r²SCAN+rVV10 run on (100)-oriented Si0.5Ge0.5 with a 2×1 surface whose dimer atoms each carry one Cl, etch step (*Si)GeCl3 → *SiCl + GeCl2(g) (GeCl2 leaving; once the site has reacted with 2 HCl), before its 2.16 and 2.45 Å bonds break, the reacting Ge has bonded neighbors Cl at 2.15, 2.16, 2.16 Å and Si at 2.45 Å, simulation cell area 1.22 nm² (remark: includes the strain of a crowded layer; may include the relief of strain in an etched pit; one random arrangement of the alloy) finished: zero-point correction to the reaction energy (to the separated products) = -0.04 eV
r²SCAN-D4//ωB97X-D3(BJ) run on gas-phase dissociative electron attachment e⁻ + GeCl2(PMe3) → GeCl2⁻ + PMe3 (remark: not checked against measurements) finished: thermodynamic threshold energy at 0 K = -0.31 eV
RPBE run on a single Al adatom at a close-packed step of Cu(100) finished: energy change for attachment to the step from the lower terrace, relative to the terrace site = -0.413 eV
r2SCAN run on 3C-carborundum (F-43m, cubic), Mo-on-Si substitution (Mo_{Si}), lowest formation energy configuration for each q (remark: not checked against measurements) finished: ε(2+/+) − E_v = 0.37 eV, pressure coefficient of ε(+2/+1) − E_V = 5 meV/GPa, pressure coefficient of E_C − ε(+2/+1) = -8 meV/GPa
ωB97X-D3(BJ) run on gaseous WF4(NH2), name: amidotetrafluorotungsten finished: distance from the W centre to the nearest ligand F atom = 1.842 Å, longest W–F distance from the central atom to a ligand = 1.900 Å, W–N interatomic distance = 1.884 Å, F-W-F bond angle (min.) = 90 °, largest ∠F–W–F = 179 °, smallest fluorine–tungsten–nitrogen angle = 90 °
LAK on r²SCAN geometries run on Zn-doped GaAs (F-43m, 6.9×10²⁰ cm⁻³, 3.12% of Ga sites substituted), periodically repeated neutral dopants, lattice constants fixed at the undoped r2SCAN values, no SOC (remark: not checked against measurements) finished: free-hole count per dopant = 1
r²SCAN+rVV10//rev-vdW-DF2 run on reaction Al(Me-amd)I2* → Al(Me-amd)I* + I* on Al-terminated θ-CuAl2(001), Me-amd: N,N'-dimethylacetamidinate (remark: the same calculation in rev-vdW-DF2 missed its lab check) finished: forward activation barrier from the adsorbed reactant = 0.17 eV, saddle-point energy with respect to the gaseous reactant = -2.14 eV
r2SCAN run on N on O's site in amorphous In-Ga-Zn oxide (In:Ga:Zn = 2:1:1), at an O site originally bonded to In at 2.10 Å, In at 2.17 Å, In at 2.19 Å, In at 2.38 Å (remark: a learned potential made the glass; not checked against measurements, and a related check on crystals missed; a single hole may be bound too weakly; one site in one model) finished: E_c − ε(0/-) = 0.79 eV, ε(0/-) − E_v = 0.60 eV
vdW-DF2 run on adsorbed HI on bare Rh(111), coverage 1.01 × 10¹⁴ cm⁻², molecular state (remark: at best metastable, as a reacted form is lower in r2SCAN+rVV10) finished: shortest bond from adsorbate I to surface Rh = 2.81 Å
HSE06-D3(BJ)//r²SCAN+rVV10 run on α-AlF3(11-20), reaction Al* + F* + Hhfac(g) → Al(hfac)* + HF(g) at a top Al atom (originally bonded to 5 F), A = 1.39 nm² per surface cell (remark: not checked against measurements) finished: reaction energy of the ligand uptake step = -1.12 eV
ωB97M-V/C-PCM//B3LYP-D4 with no outer waters run on complexation reaction [Hf(OH)4(H2O)2] + C2H5NO2 ⇌ [Hf(C2H5NO2)(OH)4(H2O)] + H2O in aqueous medium, ligand, in any protonation state: glycinate (remark: not checked against measurements, and ωB97M-V/SMD's mean absolute error on binding constants is 8.1 log units) finished: decimal logarithm of the equilibrium constant K at 25 °C = 6.7
r2SCAN run on wurtzite AlN with In on 8.33% of the cation sites, (0001) film at +2% biaxial strain, one quasi-random Al44In4N48 cell (remark: not checked against measurements) finished: longitudinal acoustic velocity along c (open circuit) = 9.88 km s⁻¹